Computed values

Crystal	Space group	System	Theory	Remark	Result
GaAs(100)-(2×2), ending in As dimers with one H each	-	-	HSE06//r2SCAN+rVV10	a thin slab's edges, which may be those of its other face	E_VBM − E_vac -5.13 eV; conduction-band minimum (CBM) referenced to vacuum -3.41 eV
gas-phase reaction SiF3(SH) → SiF3 + SH	-	-	a collision-limit estimate on ωB97M(2)//PBE0-D3(BJ)	not checked against measurements	log₁₀ of the upper-bound high-pressure-limit rate coefficient in s⁻¹ at 200 °C -27.1; log₁₀ of the upper-bound high-pressure-limit rate coefficient in s⁻¹ at 300 °C -19.4; log₁₀ of the upper-bound high-pressure-limit rate coefficient in s⁻¹ at 400 °C -13.9
In-Ga-Zn oxide (amorphous, 3:1:1 metal atomic ratio)	-	In atom (bonded to 6 O at 2.05 to 2.47 Å), quenched structure 4, no defects	HSE06 on r2SCAN geometries	such values missed their lab check, which had only other elements; a learned potential made the glass	C_Q(¹¹⁵In) 212 MHz
atomic N adsorbed on Si(111), with one CH3 on each top Si atom	-	coverage of 0.87 nm⁻²	RPBE-D3//r2SCAN+rVV10	not checked against measurements; a bond of the surface opens	adsorption energy, negative when adsorption is favourable -3.67 eV; adsorption energy referenced to half a gas-phase N2 molecule 1.39 eV
antipolar orthorhombic Pbca ZrO2	-	film constrained in plane to the (001) net of the polar phase, biaxially strained by -1%, in its own energetically favored orientation	HSE06 on r2SCAN+rVV10 geometries	not checked against measurements	energy of the highest filled state with respect to the polar Pca2_1 film's, with the anions as the alignment reference -0.12 eV; conduction band edge relative to that of the polar Pca21 film, with levels aligned at the anions -0.13 eV
O vacancy at the 180° domain boundary on the (010) plane in polar Pca2₁ Hf0.5Zr0.5O2	-	with the tetragonal pattern reversed and the polar layers in register, which is locally Pbca, cations ordered in planes that alternate along c, at +1% biaxial strain across the polar axis, charge +2, defect at (0.25, 0.75, 0.25) of the non-polar parent's cell, 3-fold O site, one defect per 53 Å² of wall, wall moving with oxygen crossing the cation plane	r2SCAN on r2SCAN+rVV10 geometries	not checked against measurements; uncorrected for its images' field, which can attract the wall	domain-wall step barrier through the defect, easier direction 0.949 eV; domain-wall step barrier through the defect, harder direction 1.067 eV; overall activation energy for the domain wall to cross the defect, easier direction 1.148 eV; maximum cumulative energy rise as the domain wall passes the defect, harder direction 1.149 eV
SiI3N(C(CH3)(NCH3))(CH3) adsorbed on Ru/Si-terminated CsCl-type RuSi(110)	-	-	optB88-vdW//rev-vdW-DF2	the same calculation in rev-vdW-DF2 missed its lab check on binding energies; a lower, chelated state may have been missed	Gibbs free energy change on adsorption (harmonic) at 200 °C and 10 Pa 0.42 eV; Gibbs free energy change on adsorption (harmonic) at 300 °C and 10 Pa 0.76 eV; Gibbs free energy change on adsorption (harmonic) at 400 °C and 10 Pa 1.09 eV
gaseous CuCl2	-	name: copper dichloride	ωB97X-D3(BJ)	-	harmonic wavenumber of normal mode 1 of 4 in order of increasing frequency 43 cm⁻¹; harmonic wavenumber of normal mode 2 of 4 in order of increasing frequency 116 cm⁻¹; harmonic wavenumber of normal mode 3 of 4 in order of increasing frequency 359 cm⁻¹; harmonic wavenumber of normal mode 4 of 4 in order of increasing frequency 507 cm⁻¹
amorphous HfO2 surface bearing 6.7 OH groups per nm²	-	reaction C5H13O2Si* + H2 → C5H14O2Si + H* at a full inhibitor layer of trimethoxy(propyl)silane (bound by Si(nPr)(OMe)3 + H* → SiC5H13O2* + CH4O; 2.5 per nm²), lateral cell area: 1.19 nm²	optB88-vdW//r2SCAN+rVV10	r2SCAN+rVV10 missed its lab check on layers' densities and losses; a higher saddle may lie on the way; one patch of a glass that a learned potential made; the reference surface relaxed to a lower form	activation barrier from the adsorbed state 2.13 eV; ΔE‡ relative to the separated reactants 2.06 eV
an adatom of K on free-standing monolayer 2H-WS2	-	-	dielectric-dependent range-separated hybrid r2SCAN	a shallow level, mostly set by the cell's size; depends on the cell's size; such values missed their lab check	donor level (+/0) above Ev 2.18 eV; donor level (+/0) below Ec 0.75 eV; CTL (+1/0) w.r.t. vacuum -4.25 eV
Cu2O(100) model of the Cu native oxide, with 5.6 bridging OH sites per nm²	-	reaction O-[C4H12NSi]* + MoCl5 → O-MoCl4* + [C4H12NSi]Cl at a full inhibitor layer of bis(dimethylamino)dimethylsilane (bound by SiMe2(NMe2)2 + H* → SiC4H12N* + C2H7N; 1.4 per nm²), less one molecule per cell,, surface cell area 1.43 nm², p = 10 Pa	transition-state theory on rev-vdW-DF2//r2SCAN+rVV10	not checked against measurements; with estimated vibrations	log10 of the net rate per site in s⁻¹ at 250 °C, for this reaction in the absence of competing ones -13.1; log10 of the net rate per site in s⁻¹ at 400 °C, for this reaction in the absence of competing ones -7.1; log10 of the net rate per site in s⁻¹ at 550 °C, for this reaction in the absence of competing ones -3.5
rhodium aluminide (RhAl)	Pm-3m	free-standing 1.2 nm diameter [110] nanowire, wire stoichiometry Al18Rh18, 36 atoms in the 1D unit cell, temperature 300 K, axial current flow	PBEsol on rescaled r2SCAN geometries	not checked against measurements; a slightly lower magnetic state may exist	ballistic conductance Gb with EF shifted by -0.2 eV 6.27 G₀; ballistic conductance Gb with EF shifted by -0.1 eV 9.45 G₀; ballistic conductance Gb with EF shifted by +0.1 eV 9.66 G₀; ballistic conductance Gb with EF shifted by +0.2 eV 6.73 G₀